First-principles data

When GeSe₆SiZn₂ [R3, No. 146] (under uniaxial strain of -0.75% in the [0001] direction) is calculated with rVV10, the E(ε) − E(0) is 0.150 meV per atom and the applied uniaxial stress (σ > 0 for tension) is -0.279 GPa. When Br₄I₂K₂Te [I4/m, No. 87] (-1.5% (001) biaxial strain) is calculated with r2SCAN, the E(ε) − E(0) is 0.841 meV per atom and the mean in-plane normal stress in the tension-positive convention is -0.254 GPa.